DFT results

We ran r²SCAN+rVV10 on a Cl atom (bonded to Ta, and to Si of the surface) of intact adsorbed TaCl5 on clean NiSi(010) surface (indexed in Pnma with b as the shortest axis) (at a coverage of 0.89/nm²) (remark: the thin slab distorts; the surface is metastable, as it has a lower form; at best metastable, as a reacted form is lower) and found that its Cl–Ta bond length is 2.62 Å, its Cl(adsorbate)-Si(surface) bond distance is 2.18 Å and its vertical position with respect to the top non-H surface atom prior to adsorption is 1.9 Å. When the Ti adatom on Al-terminated L10 TiAl(001) (most stable termination, unreconstructed) is calculated with RPBE (remark: the same calculation in r2SCAN missed its lab check on pure metals' adatoms; its lowest form is Ti on Al's site plus Al adatom; uses lower magnetic states in which it wasn't relaxed), the energy barrier to migration is 1.54 eV, the Q (E_f + Em) for the stoichiometric crystal at 300 °C is 2.04 eV and the migration barrier counted from the lowest metastable state on its path is 0.88 eV. We ran RPBE//rev-vdW-DF2 on the reaction CNH* → NH* + C* on Al/Rh-terminated RhAl(110) (remark: not checked against measurements) and found that its energy change of the surface reaction, each species adsorbed on its own is 1.27 eV. We ran B2GP-PLYP-D3(BJ)//ωB97X-D3(BJ) on the electron-induced fragmentation of gas-phase LiBr into Br⁺, a neutral lithium atom and 2 outgoing electrons (remark: not checked against measurements) and found that its thermodynamic threshold energy at 0 K is 15.80 eV. We ran a mean-field microkinetic model on rev-vdW-DF2 (worse than guessing on published processes) on Rh thermal ALD process CpRh(CO)2/H2 on Rh(111) (doses: 10 Pa for 2 s then 100 Pa for 10 s, with 5 s purges) (remark: this model missed its lab check; the model has no sink for the precursor's carbon, so any that stays limits growth; self-limited growth, with solid C favoured) and found that its net Rh atom uptake per ALD cycle at 200 °C is 0.64 atoms/nm². When single W atom on freestanding 1H-WS2 monolayer with an S divacancy formed by removing the top and bottom S atoms of one column is calculated with rev-vdW-DF2 on r²SCAN+rVV10 geometries (remark: the same calculation in r2SCAN+rVV10 missed its lab check), the E_sheet + E_free atom − E_sheet+atom at the most stable site is 5.10 eV, the energy at the penetration transition state, referenced to the free atom is -1.87 eV, the ΔE at the most stable site, relative to an adatom on the defect-free sheet is -3.48 eV and the relative energy of the pass-through transition state (zero: adatom on pristine sheet) is -0.25 eV. When the gas-phase silylation Ir(C2H4)2Cp + SiH4 → Ir(C2H4)2(SiH3) + CpH is calculated with ωB97X-D3(BJ), the relative entropy ΔS of the singlet TS in step 1 of 2 at 298 K and 1 bar (separated reactants as zero) is -153.1 J/(mol K) and the ΔZPVE (TS minus isolated reactants, singlet PES, step 1 of 2) is 4.9 kJ/mol. When the (V_O + N_O) complex in hexagonal lanthanum oxide (charge-state-specific ground-state geometry) is calculated with DFT-r2SCAN (remark: not checked against measurements), the V_rel (q = -1, EF = VBM) is 9.3 Å³, the relaxation volume ΔV_rel of the -1 charge state, Fermi energy at the conduction band edge is 9.0 Å³, the change in formation energy per unit tensile biaxial strain in the (001) plane for charge state -1 with the Fermi level at the valence band maximum is -149 meV/% and the rate of change of formation energy with axial tensile strain, stress applied along [100] only, charge -1, electron chemical potential at the valence band maximum is -28 meV/%. When the reaction Ga* + F* + HCl(g) → GaCl* + HF(g) at a top Ga atom (originally bonded to 3 N and 3 F) on GaN(0001), with three F for every four top Ga atoms (1.40 nm² cell) is calculated with HSE06-D3(BJ)//r²SCAN+rVV10 (remark: not checked against measurements; the polar slab has an unscreened field), the reaction energy of the ligand uptake step is -0.64 eV. We ran DD-PBE0 on HSE06 geometries on the (V_Si + N_Si) complex in silicon (charge 0, spin 1/2, about Cs symmetry, nucleus: Si with 4 Si at 2.36 Å, 3.8 Å from the atom with the most spin) and found that its Voronoi spin population of the atom is 0.037 electrons. When the point defect Re_Mo in 2H-molybdenum ditelluride in P6_3/mmc, no. 194 is calculated with r²SCAN+rVV10 with HSE06 band edges, the upper limit of the stable charge-state range is 1 e and the lowest value of q among the stable charge states is 0.00 e. When the reaction CHCCH* → CHC* + CH* on Si-terminated hexagonal MoSi2(10-11) is calculated with r²SCAN+rVV10//rev-vdW-DF2 (remark: not checked against measurements), the energy change of the surface reaction, each species adsorbed on its own is 0.21 eV. When defect complex V_O + 2 F near the heterointerface of an amorphous Al2O3 film on amorphous InGaZn4O7 (1.0 Å into the a-InGaZn4O7 from interface 1) is calculated with DFT-HSE06 (remark: one site in one model; a lower structure may be missing; not checked against measurements), the F binding energy, positive when bound, referenced to 2 separate F_i 7.0 Å into a-InGaZn4O7, EF at the VBM of a-InGaZn4O7 is -4.36 eV, the binding energy (positive if bound) relative to 2 separate atoms of interstitial F 7.0 Å into the amorphous InGaZn4O7, Fermi level at mid-gap of amorphous InGaZn4O7 is 0.59 eV and the binding energy (positive if bound) relative to 2 separate atoms of interstitial F 7.0 Å into the amorphous InGaZn4O7, Fermi level at the CBM of amorphous InGaZn4O7 is 0.76 eV. We ran DFT-r2SCAN on the F_O defect in a-In-Ga-Zn-O with a cation ratio of In:Ga:Zn = 1:2:1 (avg. over sites) (remark: a learned potential made the glass; not checked against measurements; some of its traps are shallow in r2SCAN, and may ionise in a larger cell) and found that its (+/-) charge transition level below the CBM is -0.73 eV. When gaseous WCp(CO)⁻ (singlet, anion of: carbonyl(cyclopentadienyl)tungsten) is calculated with PBE0-D3(BJ)//ωB97X-D3(BJ) (remark: a ground state's spin is unsure; the ion may have a lower form), the S–T gap E_triplet − E_singlet (without ZPVE) is -0.01 eV and the relative electronic energy of the quintet (singlet = 0) is 0.08 eV. When the point defect La_Hf in monoclinic hafnium oxide in P2_1/c, no. 14 (charge -1, atom: Hf with 7 O at 2.04 to 2.26 Å, 3.4 Å from the defect) is calculated with HSE06 ΔSCF on r²SCAN geometries (remark: such values missed their lab check, which had only other elements; the frozen core may make Hf's shifts 10 to 20% too large), the Hf 4f core-electron binding energy shift (ΔCEBE) relative to the pristine lattice is -0.36 eV. We ran r²SCAN+rVV10 on one CO2 molecule in organosilicate glass (SiCOH) with CH3/Si = 2/3 (Si27C18O45H54 model) (at the migration bottleneck of one glass model, centred 1.68 Å from the nearest atom before gas insertion, tightest contact 2.33 Å from guest O to host H) (remark: the glass is a bond-switching model) and found that its length of the activated jump is 5.1 Å, its largest net atomic displacement in the glass network on barrier crossing is 1.7 Å, its single-jump Ea from the less stable side (coarser settings) is 0.05 eV and its activation energy for that single hop out of the deeper well (coarser computational settings) is 0.50 eV. When the second transition state in the aqueous cleavage of the Si-Ge bond of Si(OSiH3)3-GeH3 (a cluster model of SiGe under its native oxide) by OH⁻ (3 further explicit waters, etchant at 1 mol/L, associative path; at this point: Si-Ge breaks) is calculated with ωB97M-V/SMD//B3LYP-D4, the Wiberg bond order between the central Si and the leaving Ge is 0.40, the intrinsic atomic orbital partial charge on the central silicon atom is 1.77 e and the IAO charge on the leaving Ge is -0.24 e. We ran r²SCAN-D4//ωB97X-D3(BJ) on gaseous OsOF4⁻ (doublet, anion of: tetrafluorooxoosmium) and found that its electronic energy difference E(quartet) − E(doublet) is 0.01 eV. When the (1 3 1) zirconium disilicide surface in Cmcm, no. 63 (outer planes as cut: Zr/Si/Si/Zr at depths of 0.0/0.1/1.9/2.0 Å, axes: 3.7 × 14.8 × 3.7 Å) is calculated with r²SCAN+rVV10//rev-vdW-DF2 (remark: not checked against measurements), the surface formation energy (at mid-range chemical potentials) is 2.47 J/m2. We ran PBE0-D3(BJ)//ωB97X-D3(BJ) on the gas-phase dissociative electron attachment e⁻ + C3H8 → iPr⁻ + H (parent molecule: propane) (remark: not checked against measurements) and found that its thermodynamic threshold energy at 0 K is 4.37 eV. When the isolated neutral Zn–Br diatomic system (lowest-energy state found, with respect to the isolated atoms) is calculated with scalar-relativistic r²SCAN (remark: not checked against measurements), the interaction energy at a separation of 0.6 Å is 935.7 eV, the interaction energy at a separation of 0.7 Å is 542.6 eV, the interaction energy at a separation of 0.8 Å is 304.8 eV, the interaction energy at a separation of 0.9 Å is 178.4 eV, the interaction energy at a separation of 1 Å is 108.7 eV and the interaction energy at a separation of 1.1 Å is 68.13 eV. When a surface Ga atom (bonded to 5 O; 1.8 Å below the surface's top heavy atom) of non-crystalline InGaZnO4 carrying 6.9 OH per nm² of surface is calculated with r²SCAN on r²SCAN+rVV10 geometries (remark: one small patch, and a learned potential made the glass; the surface is metastable, as it has a lower form), the Bader charge on Ga in the ground state is 1.94 e and the QTAIM charge of Ga in the presence of the core hole, including the hole's charge is 2.33 e. We ran TASK on an O vacancy near the interface of HfO2/SiO2 on Si(001) (1.1 Å into the amorphous HfO2 from interface 2, the first interface of SiO2 with HfO2, at a site bonded to 3 Hf) (remark: one site in one model; not converged with the cell's size; a lower structure may be missing; the same calculation in HSE06 missed its lab check) and found that its defect level (+2/0) above EV of silicon is 0.91 eV. When splitting of chemisorbed CH3CH2CH2C into adsorbed CH3CH2CHC and a hydrogen adatom on Al-terminated Al3Ti(110) is calculated with harmonic transition-state theory on optB88-vdW//rev-vdW-DF2 (remark: the same calculation in rev-vdW-DF2 missed its lab check on barriers), the log10 of the forward rate constant in s⁻¹ at 200 °C is 7.7, the log10 of the forward rate constant in s⁻¹ at 300 °C is 8.6, the log10 of the forward rate constant in s⁻¹ at 400 °C is 9.3 and the lg(k_rev/s⁻¹) at 300 °C, site-normalised, unit coverages is 10.2. We ran transition-state theory on optB88-vdW//r²SCAN+rVV10 on the reaction O-H* + Ru(EtCp)2 → O-Ru(EtCp)* + EtCpH (Ru(EtCp)2 = bis(ethylcyclopentadienyl)ruthenium) at a full inhibitor layer of (dimethylamino)trimethylsilane (bound by SiMe3(NMe2) + H* → SiC3H9* + C2H7N; 2.5 per nm²) on α-cristobalite SiO2(101) with 4.9 single silanols per nm² (1.63 nm² cell, gas at 10 Pa) (remark: not checked against measurements; a higher saddle may lie on the way; with estimated vibrations) and found that its Arrhenius activation energy of the reaction from the adsorbed state at 250 °C is 3.68 eV, its log10[k(250 °C)/s⁻¹] for the adsorbed precursor state reacting is -24.4, its lg(k_rev/s⁻¹), T = 250 °C is 6.5 and its log10 of the reaction probability per impingement at T = 250 °C is -35.7. When a C atom (in C2H5N; bonded to 2 H and N, and to 3 Mo of the surface) of the adsorbed product of the step NMe2* → MeN=CH2* + H* (earlier: NMe2 is adsorbed alone) on bare (110)-oriented molybdenum surface (at a coverage of 0.89/nm²) is calculated with r²SCAN on r²SCAN+rVV10 geometries (remark: the product may have lower forms), the Bader charge on C in the ground state is -0.10 e, the QTAIM charge of C in the presence of the core hole, including the hole's charge is -0.88 e and the gain in QTAIM electron population of the adsorbate due to the core hole (exaggerates the charge transfer) is 0.69. We ran unimolecular rate theory on PBE0-D3(BJ) on gaseous SiH2Br2 (10 Pa in 100 Pa N2) (remark: the same calculation in ωB97M-V missed its lab check on main-group rates) and found that its log10 of the total rate of unimolecular breakdown in one step, in s⁻¹, at 100 °C is -24.1, its log10 of the total rate of unimolecular breakdown in one step, in s⁻¹, at 200 °C is -16.2, its log10 of the total rate of unimolecular breakdown in one step, in s⁻¹, at 300 °C is -11.2, its log10 of the total rate of unimolecular breakdown in one step, in s⁻¹, at 400 °C is -7.7 and its temperature at which the overall one-step unimolecular dissociation rate reaches 0.01 s⁻¹ is 675 °C. We ran r²SCAN+rVV10//rev-vdW-DF2 on the reaction AlClI2* → AlClI* + I* on Al/Co-terminated CoAl(110) (remark: this method puts whole depositions too far uphill; an adsorbate has partly split; a bond is so stretched that an adsorbate may be little more than its pieces; the slab's lower magnetic state isn't used) and found that its energy change of the surface reaction, each species adsorbed on its own is -0.57 eV. When the reaction CHCHCO* + O* → CCHCO* + OH* on Ru(0001) is calculated with harmonic transition-state theory on optB88-vdW//rev-vdW-DF2 (remark: the same calculation in rev-vdW-DF2 missed its lab check on barriers), the log10 k_fwd (s⁻¹ per site, unit coverages) at 200 °C is -2.5, the log10 k_fwd (s⁻¹ per site, unit coverages) at 300 °C is 0.3, the log10 k_fwd (s⁻¹ per site, unit coverages) at 400 °C is 2.2 and the lg(k_rev/s⁻¹) at 300 °C, site-normalised, unit coverages is 4.6. When the reaction Ta((CH3)3CN)(N(CH3)2)3(g) + 9/2 [AlH(CH3)2]2(g) → Al3Ta(s) + 6 Al(CH3)3(g) + (CH3)3CNH2(g) + 3 CH3NCH2(g) + 5 H2(g) is calculated with CCSD(T) with measured sublimation enthalpies and rev-vdW-DF2's formation energy of the solid, the ΔrH(298 K) is 5.51 eV. When a Hf atom (bonded to 8 O at 2.10 to 2.38 Å; 5.0 Å into the amorphous HfO2 from the interface) in a stack of HfO2 film on the Ge(001) substrate is calculated with DFT-HSE06 (remark: one small model of the interface), the ground-state Hf partial charge from intrinsic atomic orbitals is 1.56 e.